Computed values

## bare W(110), H2O adsorbed on a full inhibitor layer of acetylacetone (enol) (bound by Hacac → C5H7O2* + ½ H2; 2.7 per nm²), 1.48 nm² cell, gas at 10 Pa
transition-state theory on r2SCAN+rVV10 results
remark: this method missed its lab check on layers' densities and losses
log10(θ) at adsorption-desorption equilibrium for the intact molecule, 250 °C, reactions ignored: -9.0

## bare Ru(0001), reaction [C2H3O2]* + Ru(tmm)(CO)3 → [C2H3O2]Ru(tmm)(CO)2* + CO (Ru(tmm)(CO)3 = tricarbonyl(trimethylenemethane)ruthenium) at a full inhibitor layer of acetic acid (bound by AcOH → C2H3O2* + ½ H2; 7.6 per nm²), 1.57 nm² cell
rev-vdW-DF2//r2SCAN+rVV10 results
remark: not checked against measurements
reaction energy from the separated reactants to the adsorbed products: 1.48 eV
ΔE, separated reactants → separated products: 1.60 eV

## clean TiN(100) slab, Sn atom (in C6H18N3Sn; bonded to 3 N, and to Ti of the surface) of reacted Sn(NMe2)4 (split into C6H18N3Sn (on Ti) and C2H6N (on Ti)), coverage 0.86 per nm²
r2SCAN ΔSCF on r2SCAN+rVV10 geometries results
remark: its lab check passed, but had no case like this; its calibration, in a metal, may not carry over; other products may be lower
Sn 3d5/2 core-electron binding energy (CEBE) from E_F on a scale anchored to one measured line: 486.29 eV

## α-cristobalite SiO2(101) with 4.9 single silanols per nm², etch step (*O)3SiF + PF5(g) → (*O)2SiF2 + *OPF4 (PF5 breaking the Si-O back bond), 1.63 nm² cell
r2SCAN+rVV10 results
equilibrium length of the product's new Si-F bond: 1.58 Å
equilibrium length of the product's new O-P bond: 1.60 Å

## wurtzite aluminium nitride (P63mc, no. 186), interstitial carbon atom (C_i), net spin 1 μB at charge -1 and 0 μB at charge -2, in a metastable form at charge -1
r2SCAN + one-dimensional multiphonon theory with HSE06 coupling results
remark: such values missed their lab check badly, and real capture can be far faster
direct non-radiative multiphonon capture cross-section for electrons at room temperature, defect initially in charge state -1: 1.4e-21 cm²

## gas-phase reaction ZrCl3(NHiPr) → ZrCl3(NH2) + propene
transition-state theory on PBE0-D3(BJ) results
remark: not checked against measurements
lg(k∞/s⁻¹) at T = 200 °C: -17.1
lg(k∞/s⁻¹) at T = 300 °C: -11.6
lg(k∞/s⁻¹) at T = 400 °C: -7.8

## gas-phase dissociative ionization e⁻ + RhCp(C2Me2)(CO) → RhCp(CO)⁺ + MeC≡CMe + 2 e⁻, C2Me2: 2-butyne
r2SCAN-D4//ωB97X-D3(BJ) results
remark: not checked against measurements
thermochemical onset at 0 K: 8.87 eV

## the gas-phase dissociative electron attachment e⁻ + Te(iPr) → Te⁻ + iPr
B2GP-PLYP-D3(BJ)//ωB97X-D3(BJ) results
remark: not checked against measurements; a structure keeps a stray imaginary mode
thermochemical onset at 0 K: 0.21 eV

## wurtzite Al0.75Sc0.25N with germanium substituted on 12.5% of cation sites and a compensating cation-vacancy concentration of 4.17% of cation sites, stress-free, one quasi-random Al28Sc12Ge6N48 cell, uniform polarization reversal through the layered hexagonal structure
DFT (PBEsol) results
remark: the same calculation in r2SCAN+rVV10 missed its lab check; real films switch at far lower fields
intrinsic switching field from the maximum slope of the energy path, forward: 15.2 MV/cm
theoretical intrinsic coercivity from the steepest slope of the polarization-reversal path, backward: 16.4 MV/cm

## Hf_Nb at the 180° (11-20) DW in R3c-LiNbO3, the Y wall, charge -1, defect at (0, 0, 0) of the non-polar parent's rhombohedral cell, one defect per 82 Å² of wall
r2SCAN on r2SCAN+rVV10 geometries results
remark: not checked against measurements; uncorrected for its images' field, which can attract the wall
defect–wall interaction energy, with attraction counted as positive: 0.094 eV
absolute energy difference between the two domains: 0.000 eV

## YNi2Si2 (I4/mmm, no. 139)
r2SCAN+SOC + Boltzmann transport results
remark: the same calculation in r2SCAN missed its lab check
ρ_ph along the a axis at 673 K: 47.1 μΩ cm
phonon-limited electrical resistivity along c at 673 K: 26.6 μΩ cm
directionally averaged electron-phonon resistivity at 673 K: 37.5 μΩ cm

## fifth intermediate in the aqueous cleavage of the Si-N bond of Si(NH2)3-NHSi(NH2)3 (a cluster model of silicon nitride) by acid hydrolysis with H3O⁺, 3 further explicit waters, etchant at 1 mol/L, associative path; at this point: adduct
ωB97M-V/SMD//B3LYP-D4 results
Si(central)–N(leaving) Wiberg index: 0.43
IAO charge on the central Si atom: 1.73 e
IAO atomic charge on the departing N atom: -0.94 e
bond order (Wiberg) of the new Si–O linkage: 0.73

## gas-phase dissociation AlCpCl2⁺ → AlCpCl + Cl⁺
ωB97M-V//ωB97X-D3(BJ) results
remark: not checked against measurements
ΔE of dissociation at 0 K: 8.99 eV

## amorphous In-Ga-Zn oxide (In:Ga:Zn = 1:2:1), Zn atom (neighbours O at 1.92, 1.96 and 1.99 Å; H at 1.69 Å; nearest metal Ga at 2.91 Å; 1.69 Å from the defect) at an O vacancy holding one H (charge -1; as H on metal; the missing O was bonded to 1 Ga and 3 Zn; nearest metals Zn at 1.7 Å, Zn at 1.8 Å, Zn at 2.3 Å, Ga at 2.8 Å and In at 3.5 Å)
LAK on r2SCAN geometries results
remark: such values missed their lab check; a learned potential made the glass; metals trap two of the electrons, and in HSE06 such forms are almost never as stable as charge +1
C_Q(⁶⁷Zn): 19.0 MHz
η (EFG): 0.67

## Mg/Ti co-substituted wurtzite AlN with cation-site fractions of 16.7% Mg and 16.7% Ti, (0001) film at -3% biaxial strain, one quasi-random Al32Mg8Ti8N48 cell
r2SCAN+rVV10 results
remark: not checked against measurements
unit-cell edge length a: 3.090 Å
lattice constant c: 5.131 Å

## ZrO2:Al,Si (P21/c monoclinic), Al on 6.25% and Si on 3.12% of cation sites, compensating vacancies on 1.56% of O sites, stress-free, one quasi-random Zr29Al2SiO63 cell
r2SCAN+rVV10 results
remark: the monoclinic phase is strongly distorted
mean Bader net atomic charge on aluminum: 2.60 e
mean Bader net atomic charge on zirconium: 2.68 e
mean Bader net atomic charge on silicon: 3.31 e
mean Bader net atomic charge on oxygen: -1.37 e

## diamond-cubic Ge (Fd-3m), interstitial In, in the lowest form on its migration path
hybrid DFT (HSE06) results
remark: a rival form or path lies close; the same calculation in r2SCAN missed its lab check
relaxation volume for q = +1, E_F at the VBM: 30.1 Å3
ΔV_rel (q = +1, E_F = E_C): 38.2 Å3

## free-standing (110) film of 10 cation layers cut from zinc blende (F-43m) GaN, indexed on a 4.5 × 4.5 × 4.5 Å cell, bare
r2SCAN+rVV10 results
remark: not checked against measurements
surface energy γ (mean of both faces): 2.3 J/m2
energy referenced to the bulk hexagonal wurtzite (P63mc) crystal: 417.4 meV per cation
energy of the crystal that it was cut from relative to the bulk wurtzite (P63mc) phase: 13.6 meV per cation
abs(E_vac(top face) − E_vac(bottom face)): 0.00 eV

## He + Hf system (two neutral atoms in free space), lowest electronic state found, head-on collision, by centre-of-mass energy
scalar-relativistic CCSD(T) results
remark: not checked against measurements; lacks spin-orbit coupling, which matters here
minimum approach distance at an energy of 1 eV: 1.738 Å
minimum approach distance at an energy of 3 eV: 1.452 Å
minimum approach distance at an energy of 10 eV: 1.179 Å
minimum approach distance at an energy of 30 eV: 0.925 Å
minimum approach distance at an energy of 100 eV: 0.661 Å

## amorphous oxide of In and Zn in the atomic ratio 1:3, O atom (bonded to 2 In and 2 Zn; 3.41 Å from the defect) at an O vacancy holding two H (charge +2; as one H on metal and a hydroxyl; the missing O was bonded to 2 In and 2 Zn; nearest metals Zn at 1.8 Å, Zn at 2.3 Å, In at 2.5 Å, In at 2.6 Å and Zn at 2.8 Å)
LAK on r2SCAN geometries results
remark: such values missed their lab check; a learned potential made the glass
nuclear quadrupole coupling constant C_Q of ¹⁷O: 1.90 MHz

## gas-phase dissociative electron attachment e⁻ + TiCl3(NHtBu) → TiCl2(NHtBu)⁻ + Cl
ωB97M-V//ωB97X-D3(BJ) results
remark: not checked against measurements
thermochemical onset at 0 K: 2.58 eV

## amorphous oxide with a metal composition of In:Ga:Zn = 4:2:3, O atom (bonded to 2 In and 1 Ga at 1.84 to 2.19 Å), defect-free, quenched sample 6
LAK on r2SCAN geometries results
remark: such values missed their lab check; a learned potential made the glass; the sign means little, as η is near 1
nuclear quadrupole coupling constant C_Q of ¹⁷O: 4.43 MHz

## a-Ta2O5, reaction Ta-O + HF → Ta-F + H-O of one molecule with one Ta-O bond, at one 2.01 Å bond picked for a low transition state, with the attacked Ta bonded to 5 O, and the leaving O to 3 Ta at angles of 100° and 141° to the bond
PBE0-D3(BJ) on r2SCAN+rVV10 geometries results
remark: barely checked against measurements; a learned potential made the glass; probably about 0.2 eV too low, to judge by coupled cluster on molecules; the search is unsure in glasses with a metal; the attacked bond doesn't fully break
E_TS (vs. free gas + empty glass): -0.04 eV
E_act with respect to the molecule's most favorable state next to the bond: 0.45 eV

## β-Ga2O3 (C2/m), In on Ga's site next to a vacancy of O, charge 0, on the O site with 3 Ga at 1.84 to 1.94 Å and the Ga site with 4 O at 1.84 to 1.87 Å
DFT (r2SCAN) results
q_Bader(Ga) for one atom 3.3 Å from the defect center: 1.99 e
q_Bader(O) for one atom 3.4 Å from the defect center: -1.29 e
q_Bader(O) for one atom 3.5 Å from the defect center: -1.31 e
q_Bader(O) for one atom 3.6 Å from the defect center: -1.29 e

## an As dangling bond (backed by three Ga) near the interface of HfO2 on GaAs(110), 1.3 Å into the GaAs from interface 1, the upper (110) face of GaAs against HfO2, total charge 0, reaction: As• + H2 → As-H + H
LC-ωPBE + transition-state theory with a kT/h prefactor results
remark: one path at one site in one model; the released atom ends up bonded, not free; an end point may not be fully relaxed; not checked against measurements
log10 k_r (s⁻¹, ZPE-corrected, T = 125 °C): 10.9
log10 k_r (s⁻¹, ZPE-corrected, T = 400 °C): 11.9

## K atom inserted into amorphous WO3, Fermi level at mid-gap
HSE06 on r2SCAN geometries results
remark: not checked against measurements; a learned potential made the glass
energetically favored charge state: 1 e

## sapphire (aluminium oxide), interstitial rhodium atom (Rh_i), net spin 1 μB at charge 0 and 0 μB at charge -1
DFT (r2SCAN) results
remark: one vibration describes it poorly; such values missed their lab check
Huang–Rhys factor S for relaxation in charge state 0 from the geometry of charge state -1: 76
effective phonon energy ħΩ in charge state 0, along the 0/-1 configuration coordinate: 21 meV
Huang–Rhys factor S for relaxation in charge state -1 from the geometry of charge state 0: 60
effective phonon energy ħΩ in charge state -1, along the 0/-1 configuration coordinate: 26 meV
FWHM at 0 K of the luminescence from hole capture by a centre of charge -1: 0.55 eV

## Ba + Ta system (two neutral atoms in free space), lowest electronic state found, classical scattering by the repulsive part of the potential, Ta striking Ba at rest, by laboratory energy
scalar-relativistic r2SCAN results
remark: not checked against measurements
elastic stopping cross section at 232 eV: 658 eV Å²
elastic stopping cross section at 695 eV: 1280 eV Å²
elastic stopping cross section at 2318 eV: 2440 eV Å²
elastic stopping cross section at 6953 eV: 4130 eV Å²

## reduced-density amorphous InGaZnO4 (ρ = 4.75 g cm⁻³), O atom (bonded to 1 In and 2 Zn at 1.89 to 2.07 Å), defect-free, quenched sample 7
r2SCAN with semicore states results
remark: such values missed their lab check; a learned potential made the glass; the sign means little, as η is near 1
nuclear quadrupole coupling constant C_Q of ¹⁷O: -3.12 MHz

## gas-phase EI fragmentation SnH2(SiH3) + e⁻ → [SnH(SiH3)]⁺ (rearrangement ion) + H + 2e⁻
PBE0-D3(BJ)//ωB97X-D3(BJ) results
remark: not checked against measurements
thermochemical onset at 0 K: 9.50 eV

## gaseous Hf(SiH3)4, name: tetrakis(silyl)hafnium
binary-encounter-Bethe (BEB) theory on Hartree-Fock orbitals with an ωB97M-V threshold results
remark: not checked against measurements; Hartree-Fock's electronic state may differ from DFT's
maximum total electron-impact ionization cross section: 23.4 Å²
electron energy at the peak of the ionisation cross section: 58 eV

## wurtzite AlN with zirconium substituted on 6.25% of cation sites and a compensating cation-vacancy concentration of 2.08% of cation sites, (0001) film at +2% biaxial strain, one quasi-random Al44Zr3N48 cell
DFT-LDA results
remark: not checked against measurements
unit-cell edge length a: 3.196 Å
lattice constant c: 4.838 Å